DFT results

Task: estimate the r²SCAN result for PbHf2 [P6_3/mmc, #194].
Answer: calculated electronic band gap 0.00 eV

Task: estimate the DD-RSH-CAM with spin-orbit coupling result for Ag2SiP2 [I-42d, #122].
Answer: calculated electronic band gap 0.72 eV

Task: estimate the HSE06 result for In24BiAs7O56 [C2, #5].
Answer: calculated electronic band gap 2.32 eV

Q: What does GW (G₀W₀@r2SCAN) give for orthorhombic CaHfO3 [Pnma] (start: r²SCAN)?
A: The calculated electronic band gap is 6.88 eV.

Q: What does r2SCANh give for Al24GaIn7P32 [P-43m, #215]?
A: The calculated electronic band gap is 2.50 eV.

Q: What does r²SCAN give for TaPdGa [P63/mmc] (no spin)?
A: The calculated electronic band gap is 0.00 eV.

Q: What does HSE06 give for GaAsSe [Pbam, #55]?
A: The calculated electronic band gap is 1.86 eV.

Task: estimate the r2SCAN+rVV10 result for PdInSb [P42/mmc].
Answer: calculated electronic band gap 0.00 eV

Task: estimate the HSE06 result for Bi2ErO4Cl [P4/mmm, #123] (remark: 4f levels left out).
Answer: calculated electronic band gap 2.45 eV

Task: estimate the HSE06 result for Sr4CaO5 [R-3m].
Answer: calculated electronic band gap 4.83 eV

Q: What does r²SCAN give for SnCa [Cmcm, #63]?
A: The calculated electronic band gap is 0.00 eV.

Q: What does HSE06 give for α-InCuSe2?
A: The calculated electronic band gap is 0.78 eV.
In the lab, InCuSe2 (I-42d) shows a band gap of 1.04 eV (chalcopyrite).